With r2SCAN+rVV10, we obtain for RbCs2Sb2Br9 [P-3m1] a per-atom electron population of the occupied Sb(5p) states of 2.2, a per-atom electron population of the occupied Br(4p) states of 5.5 and a normalized first moment of the occupied Br 4p projected density of states about the VBM of -2.41 eV.

Calculations on Ga2CuMgSc4 [R-3m] with r2SCAN meta-GGA yield a per-atom electron population of the occupied Ga(4p) states of 3.0 and an occupied Ga 4p band centre relative to EF of -2.31 eV.

With r2SCAN+rVV10, we obtain for MgB2F8 [C2/m] an average Bader charge of Mg of 1.81 e, an average Bader charge of B of 2.52 e and an average Bader charge of F of -0.86 e.

With r2SCAN+SOC, we obtain for stannite ZnCu2SiS4 an Eg (r2SCAN+SOC) of 1.63 eV. When ZnCu2SiS4 (orthorhombic wurtz-stannite, Pmn21) is measured, the optical gap is 3.25 eV (optical band edge).

Calculations on C4H2O4 [P21/m] with r2SCAN+rVV10 yield a per-atom electron population of the occupied C(2p) states of 2.2, a normalized first moment of the occupied C 2p projected density of states about the VBM of -6.19 eV, a per-atom electron population of the occupied H(1s) states of 0.4, a normalized first moment of the occupied H 1s projected density of states about the VBM of -9.52 eV, a per-atom electron population of the occupied O(2p) states of 4.7 and a normalized first moment of the occupied O 2p projected density of states about the VBM of -4.86 eV.

With r2SCAN+rVV10, we obtain for C15H14BrNO [C2] a magnitude of the N quadrupole coupling constant of 3.67 MHz, a highest NQR transition frequency for N of 2.89 MHz, an EFG tensor eigenvalue Vzz for Br of 74.9 ×10²¹ V/m², an EFG asymmetry parameter η at the Br site of 0.09, a magnitude of the Br quadrupole coupling constant of 559 MHz and a highest NQR transition frequency for Br of 280 MHz.

With r2SCAN meta-GGA, we obtain for Ga4Zn3Sr2Ge [P-4m2] a volume per atom of 20 Å^3/atom.

Calculations on Na3Sb3O6(AsO4)2 [P21/c] with r2SCAN meta-GGA yield an E_hull of 0.0 meV/atom, a cohesive energy per atom of 4.21 eV atom⁻¹, a theoretical density of 4.76 g/cc and a formation energy E_f calculated with spin–orbit coupling (SOC) of -1.646 eV atom⁻¹.

Calculations on Ag3Zn2Ga3 [P-1] with r2SCAN meta-GGA yield a first-neighbor distance r(Ag–Zn) of 2.69 angstrom, a first-neighbor distance r(Zn–Ga) of 2.69 angstrom and a first-neighbor distance r(Ag–Ga) of 2.71 angstrom.

With r2SCAN meta-GGA, we obtain for Co3Hf2Si4 [Cmce] a first-neighbor distance r(Co–Si) of 2.28 angstrom and a first-neighbor distance r(Hf–Si) of 2.74 angstrom.

Calculations on TaCsI6 [C2/c] with r2SCAN+rVV10 yield a CBM effective mass of 1.90 m_e.

With r2SCAN meta-GGA, we obtain for PtCo2Se4 [Fd-3m] an EFG asymmetry parameter η at the Se site of 0.00.

With r2SCAN+rVV10, we obtain for SnAgSe [P21/c] an Im ε_inter at ħω = 0.5 eV of 9.4, an Im ε_inter at ħω = 0.75 eV of 6.8, an Im ε_inter at ħω = 1 eV of 6.0, an Im ε_inter at ħω = 1.25 eV of 6.9, an Im ε_inter at ħω = 1.5 eV of 11 and an Im ε_inter at ħω = 2 eV of 13.

With HSE06 hybrid DFT, we obtain for Hf3AuN2 [P63/mmc] a theoretical VBM–CBM gap of 0.0 eV.

Calculations on In4Ag5Sr2 [Fmmm] with r2SCAN meta-GGA yield a R(450 nm) of 60 %, a R(550 nm) of 61 %, a R(633 nm) of 63 % and a R(650 nm) of 64 %.

With r2SCAN+rVV10, we obtain for C5H4ClNO [Fdd2] a per-atom electron population of the occupied C(2p) states of 2.7, a normalized first moment of the occupied C 2p projected density of states about the VBM of -5.09 eV, a per-atom electron population of the occupied H(1s) states of 0.6, a normalized first moment of the occupied H 1s projected density of states about the VBM of -6.21 eV, a per-atom electron population of the occupied O(2p) states of 4.7 and a normalized first moment of the occupied O 2p projected density of states about the VBM of -4.55 eV.

With r2SCAN meta-GGA, we obtain for PtRu5V6 [Cmmm] a density of states at the Fermi level with spin-orbit coupling of 0.98 per eV per atom and an atomisation energy per atom including spin-orbit effects of 5.59 eV atom⁻¹.

With r2SCAN meta-GGA, we obtain for Al2Ga2MgSr [P-3m1] a bulk modulus K of 49 GPa.

With r2SCAN meta-GGA, we obtain for BiCaSbO6 [P-31c] a per-atom electron population of the occupied Sb(5p) states of 1.0, a normalized first moment of the occupied Sb 5p projected density of states about the VBM of -3.92 eV, a per-atom electron population of the occupied O(2p) states of 5.0 and a normalized first moment of the occupied O 2p projected density of states about the VBM of -1.77 eV.

With r2SCAN+rVV10, we obtain for Rb3PbCe2S6 [C2/m] a first-neighbor distance r(Ce–S) of 2.80 angstrom, a first-neighbor distance r(Pb–S) of 2.97 angstrom and a first-neighbor distance r(Rb–S) of 3.24 angstrom.

Calculations on Ir2PdF9 [P321] with r2SCAN meta-GGA yield a site-averaged Pd spin moment (incl. induced contributions) of 1.81 μB and a site-averaged Ir spin moment (incl. induced contributions) of 0.59 μB.

With r2SCAN meta-GGA, we obtain for PtPdRhNi [I-4m2] a C_abs/V of a small sphere in water (400–700 nm) of 11 μm²/μm³ and a C_abs/V of a small sphere in water (700–1350 nm) of 2.5 μm²/μm³.

With r2SCAN meta-GGA, we obtain for Zn5Rh6Mg [Immm] a C_abs/V of a small sphere in water (400–700 nm) of 21 μm²/μm³ and a C_abs/V of a small sphere in water (700–1350 nm) of 6.5 μm²/μm³.

Calculations on Sc7Co2S2 [Imm2] with r2SCAN meta-GGA yield a C_abs/V of a small sphere in water (400–700 nm) of 17 μm²/μm³ and a C_abs/V of a small sphere in water (700–1350 nm) of 6.2 μm²/μm³.

With r2SCAN meta-GGA, we obtain for BaPd12B6 [R-3m] a volume per atom of 14 Å^3/atom.

With r2SCAN meta-GGA, we obtain for Ba4Sr2Ca3 [C2/m] a volume per atom of 56 Å^3/atom.

With r2SCAN meta-GGA, we obtain for Al2PdMg [Cmcm] a volume per atom of 17 Å^3/atom.

Calculations on C8H4KNO2 [P21/c] with r2SCAN+rVV10 yield a C46 of -0.2 GPa.

Calculations on Sc3RhGa5 [Amm2] with r2SCAN meta-GGA yield an average volume of scandium atoms by Bader partitioning of 11.9 Å³, an average volume of rhodium atoms by Bader partitioning of 21.1 Å³ and an average volume of gallium atoms by Bader partitioning of 20.0 Å³.

Calculations on RhCr2Ag2S6 [C2/m] with r2SCAN meta-GGA yield a per-atom electron population of the occupied S(3p) states of 4.6 and an occupied S 3p band centre relative to EF of -3.24 eV.

Calculations on PdSBrCl [P-1] with r2SCAN+rVV10 yield a ΔHf of -0.4 eV atom⁻¹.

With r2SCAN meta-GGA, we obtain for PtIr2Mg3Y3 [P-62m] an Im ε_inter at ħω = 3 eV of 13 and an Im ε_inter at ħω = 5 eV of 5.2.